Simulation summary

4H-tin disulfide, shear strain of +0.75% between the [1-100] and [11-20] directions | rVV10 | strain energy: 0.171 meV/atom | shear stress σs: 0.309 GPa